Simulation summary

LDA run on W2Mo [C2/m], (100) surface, 19.1 Å film finished: density of states N(E) averaged over approximately E_F ± 0.2 eV = 0.763 states/eV per atom
PBE+D3(BJ) run on NbWS₄ [Cm] finished: avg. interlayer spacing = 5.882 angstrom
r2SCAN run on omega-zirconium finished: density of states N(E) averaged over approximately E_F ± 0.4 eV = 0.923 states/eV per atom
PBE run on (112̄0) Si₃C surface [R3m], film thickness 5.1 Å finished: surface formation energy = 1.02 J/m^2
r²SCAN+SOC run on Ta₂NbCN₂ [P1], neutral Ta-site vacancy (3-fold site), cell size N_atoms = 36 finished: density of states N(E) averaged over approximately E_F ± 0.4 eV = 0.262 states/eV per atom
PBE run on YRe₂GeC [Cmcm] finished: formation enthalpy = -0.30 eV atom⁻¹
vdW-DF2 run on NiPS3 [C2/m], neutral Ni vacancy, 30-atom cell, from the pure elements (remark: doubtful: it includes the strain energy of another functional's geometry) finished: defect formation enthalpy ΔH_f = 1.12 eV
PBEsol run on (010) CoFe surface [Cmmm], film thickness 12.0 Å finished: surface formation energy = 2.64 J/m^2
SevenNet-0 (machine-learned potential) run on MnCu₅ [P2/m] finished: V/N = 12.0 A^3/atom
PBEsol run on BaCd2P2 [P-3m1], (11-20) surface, 8.9 Å film finished: VBM depth below vacuum = 3.88 eV
r2SCAN run on C49-titanium disilicide finished: density of states N(E) averaged over approximately E_F ± 0.4 eV = 0.264 states/eV per atom
r2SCAN run on ZrBr3 [P63/mcm], neutral Zr vacancy, 24-atom cell (remark: doubtful: the average over energy may be far from the value at the Fermi level itself, and can even change the other way) finished: density of states N(E) averaged over approximately E_F ± 0.4 eV = 0.014 states/eV per atom